Computed values

Compound; Space group; Case; Functional; Remark; Overall ΔE per removed atom [eV]
β-PbF2(111); -; reaction Pb* + 2 F* + H(Me2amd)(g) → Pb vacancy + PbF(Me2amd)(g) + HF(g) (Me2amd = N,N'-dimethylacetamidinate) at a top Pb atom (originally bonded to 7 F), 1.35 nm² cell; RPBE//r²SCAN+rVV10; "r2SCAN+rVV10 missed its lab check on which materials etch; may include a rearrangement of the surface; the vacancy's form may be peculiar to r2SCAN+rVV10"; 3.23
AlF3(s); R-3c; etch reaction AlF3(s) + 2 N2H4(g) → AlF3(N2H4)2(g); HSE06-D3(BJ)//r²SCAN+rVV10; only r2SCAN+rVV10 has a lab check's verdict; 0.32
fluorinated anatase TiO2(101), with 10.3 F per nm²; -; reaction Ti* + 4 F* + H(Me2amd)(g) → Ti vacancy + TiF3(Me2amd)(g) + HF(g) (Me2amd = N,N'-dimethylacetamidinate) at a top Ti atom (originally bonded to 4 O and 2 F), 1.16 nm² cell; RPBE//r²SCAN+rVV10; r2SCAN+rVV10 missed its lab check on which materials etch; 1.85
fluorinated α-phase Al2O3(0001) with 10.2 F per square nanometre; -; reaction Al* + 3 F* + 3 NH3(g) → Al vacancy + Al(NH2)3(g) + 3 HF(g) at a top Al atom (originally bonded to 3 F and 3 O), reconstructed surface, 1.37 nm² cell; rev-vdW-DF2//r²SCAN+rVV10; "r2SCAN+rVV10 missed its lab check on which materials etch; the surface has many rebuilt forms, and lower ones may exist"; 7.03
β-ZrF4 (-111) surface; -; reaction Zr* + 4 F* + 4 Ga(NMe2)3(g) → Zr vacancy + Zr(NMe2)4(g) + 4 GaF(NMe2)2(g) at a top Zr atom (originally bonded to 6 F), 1.80 nm^2 surface supercell; ωB97M-V//r²SCAN+rVV10; r2SCAN+rVV10 missed its lab check on which materials etch; 4.88
fluorinated monoclinic ZrO2(-111), with 18.0 F per nm²; -; "reaction Zr* + 4 F* + 2 NH3(g) → Zr vacancy + ZrF2(NH2)2(g) + 2 HF(g) at a top Zr atom (originally bonded to 6 F; already out on the surface, 6.4 Å from its lattice site), in a rebuilt form of the surface, 1.33 nm² cell"; rev-vdW-DF2//r²SCAN+rVV10; "r2SCAN+rVV10 missed its lab check on which materials etch; the surface has many rebuilt forms, and lower ones may exist; the surface is metastable, as it has a lower form"; 4.48
CaF2(s); Fm-3m; etch reaction CaF2(s) + 2 HI(g) → CaI2(g) + 2 HF(g); HSE06-D3(BJ)//r²SCAN+rVV10; only r2SCAN+rVV10 has a lab check's verdict; 3.75
GaF3(s); R-3c; etch reaction GaF3(s) + 2 NH3(g) → GaF(NH2)2(g) + 2 HF(g); rev-vdW-DF2//r²SCAN+rVV10; only r2SCAN+rVV10 has a lab check's verdict; 2.90
SrF2(s); Fm-3m; etch reaction SrF2(s) + Hdmae(g) → SrF(dmae)(g) + HF(g) (dmae = 2-dimethylaminoethoxide); RPBE//r²SCAN+rVV10; only r2SCAN+rVV10 has a lab check's verdict; 3.80
(001) surface of SnF4; -; reaction Sn* + 4 F* + Hdmae(g) → Sn vacancy + SnF3(dmae)(g) + HF(g) (dmae = 2-dimethylaminoethoxide) at a top Sn atom (originally bonded to 6 F), 1.65 nm^2 surface supercell; r²SCAN+rVV10; this method missed its lab check on which materials etch; 3.67
fluorinated rutile SnO2(110) surface with F coverage of 9.3 nm⁻²; -; reaction Sn* + 4 F* + 3 iPrOH(g) → Sn vacancy + SnF(OiPr)3(g) + 3 HF(g) at a top Sn atom (originally bonded to 5 O and 1 F), 1.29 nm^2 surface supercell; RPBE//r²SCAN+rVV10; "r2SCAN+rVV10 missed its lab check on which materials etch; sensitive to the slab's thickness"; 3.73
amorphous ZrF4; -; reaction Zr* + 4 F* + NH3(g) → Zr vacancy + ZrF4(NH3)(g) at a top Zr atom (originally bonded to 6 F), 1.39 nm² cell; rev-vdW-DF2//r²SCAN+rVV10; "not checked against measurements; one site of one small amorphous model"; 1.46
CuCl(s); F-43m; etch reaction CuCl(s) + HCOOH(g) → Cu(HCOO)(g) + HCl(g); rev-vdW-DF2//r²SCAN+rVV10; only r2SCAN+rVV10 has a lab check's verdict; 2.91
fluorinated MgO(111), with 13.1 F per nm²; -; reaction Mg* + 2 F* + 2 CH4(g) → Mg vacancy + Mg(CH3)2(g) + 2 HF(g) at a top Mg atom (originally bonded to 3 O and 3 F), 1.22 nm² cell; r²SCAN+rVV10; this method missed its lab check on which materials etch; 11.42
(110) surface of MgF2; -; reaction Mg* + 2 F* + N2H4(g) → Mg vacancy + MgF2(N2H4)(g) at a top Mg atom (originally bonded to 5 F), 1.58 nm^2 surface supercell; HSE06-D3(BJ)//r²SCAN+rVV10; not checked against measurements; 4.60
CuI(s); F-43m; etch reaction CuI(s) + 2 pyridine(g) → CuI(py)2(g) (py = pyridine); RPBE//r²SCAN+rVV10; only r2SCAN+rVV10 has a lab check's verdict; -0.27
CoF2(110); -; reaction Co* + 2 F* + 2 Hacac(g) → Co vacancy + Co(acac)2(g) + 2 HF(g) at a top Co atom (originally bonded to 5 F), 1.25 nm² cell; HSE06-D3(BJ)//r²SCAN+rVV10; "r2SCAN+rVV10 missed its lab check on which materials etch; another spin state is close in energy"; 2.63
clean CuO(111) surface; -; reaction Cu* + 2 HCl(g) + 2 PMe3(g) → Cu vacancy holding 2 H + CuCl2(PMe3)2(g) at a top Cu atom (originally bonded to 3 O), 1.39 nm^2 surface supercell; rev-vdW-DF2//r²SCAN+rVV10; "not checked against measurements; another spin state is close in energy; its electronic state is in doubt; r2SCAN+rVV10 distorts this crystal's cell"; -2.93
FeF3(s); R-3c; etch reaction FeF3(s) + 2 HCl(g) → FeFCl2(g) + 2 HF(g); HSE06-D3(BJ)//r²SCAN+rVV10; only r2SCAN+rVV10 has a lab check's verdict; 1.91
(10-10) surface of LaCl3; -; reaction La* + 3 Cl* + 2 CH3OH(g) → La vacancy + LaCl(OCH3)2(g) + 2 HCl(g) at a top La atom (originally bonded to 8 Cl), 1.96 nm^2 surface supercell; r²SCAN+rVV10; this method missed its lab check on which materials etch; 5.97
fluorinated Y2O3(111) surface of the bixbyite phase at a F coverage of 3.1 nm⁻²; -; reaction Y* + 3 F* + 3 CH3OH(g) → Y vacancy + Y(OCH3)3(g) + 3 HF(g) at a top Y atom (originally bonded to 3 O and 3 F), 1.94 nm^2 surface supercell; HSE06-D3(BJ)//r²SCAN+rVV10; r2SCAN+rVV10 missed its lab check on which materials etch; 10.20
AgCl(s); Fm-3m; etch reaction AgCl(s) + DME(g) → AgCl(DME)(g) (DME = 1,2-dimethoxyethane); r²SCAN+rVV10; -; 1.28
bulk NiO; Fm-3m; etch reaction NiO(s) + 2 HCl(g) + TMEDA(g) → NiCl2(TMEDA)(g) + H2O(g) (TMEDA = tetramethylethylenediamine); r²SCAN+rVV10; -; -1.39
NiCl2(10-14) + 1 NiCl2 unit; -; reaction Ni* + 2 Cl* + 2 PEt3(g) → NiCl2(PEt3)2(g) at the added Ni atom (originally bonded to 4 Cl), 1.44 nm^2 surface supercell; rev-vdW-DF2//r²SCAN+rVV10; "not checked against measurements; another spin state is close in energy"; -2.57
FeCl2(s); C2/m; etch reaction FeCl2(s) + 2 CO(g) → FeCl2(CO)2(g); RPBE//r²SCAN+rVV10; only r2SCAN+rVV10 has a lab check's verdict; -0.66
bulk CuBr; F-43m; etch reaction CuBr(s) + Hacac(g) → Cu(acac)(g) + HBr(g); r²SCAN+rVV10; -; 2.92
PdCl2(s); Pnnm; etch reaction PdCl2(s) + NMe3(g) → PdCl2(NMe3)(g); rev-vdW-DF2//r²SCAN+rVV10; only r2SCAN+rVV10 has a lab check's verdict; 0.97
a-HfOF2; -; reaction Hf* + 4 F* + H2(g) → Hf vacancy + HfHF3(g) + HF(g) at a top Hf atom (originally bonded to 6 F), 1.39 nm^2 surface supercell; RPBE//r²SCAN+rVV10; "r2SCAN+rVV10 missed its lab check on which materials etch; one site of one small amorphous model"; 2.75
(111) surface of CdF2; -; reaction Cd* + 2 F* + 2 HCOOH(g) → Cd vacancy + Cd(HCOO)2(g) + 2 HF(g) at a top Cd atom (originally bonded to 7 F), 1.50 nm^2 surface supercell; HSE06-D3(BJ)//r²SCAN+rVV10; r2SCAN+rVV10 missed its lab check on which materials etch; 3.41
LaF3(s); P-3c1; etch reaction LaF3(s) + 2 CH3CN(g) → LaF3(CH3CN)2(g); HSE06-D3(BJ)//r²SCAN+rVV10; only r2SCAN+rVV10 has a lab check's verdict; 2.87
a-SiO2 with 1.4 free OH/nm²; -; reaction Si* + 4 CF3COOH(g) → Si vacancy holding 4 H + Si(CF3COO)4(g) at a top Si atom (originally bonded to 4 O), 1.45 nm^2 surface supercell; ωB97M-V//r²SCAN+rVV10; "r2SCAN+rVV10 missed its lab check on which materials etch; a state may be metastable; another Si also takes a fifth neighbour, which the equation doesn't show; one patch of a glass that a learned potential made; the site is in a strained three-membered ring; the surface is metastable, as it has a lower form"; -1.46
YF3(010) with one added YF3 unit; -; reaction Y* + 3 F* + 3 Hhfac(g) → Y(hfac)3(g) + 3 HF(g) at the added Y atom (originally bonded to 6 F), 1.66 nm² cell; ωB97M-V//r²SCAN+rVV10; r2SCAN+rVV10 missed its lab check on which materials etch; 1.41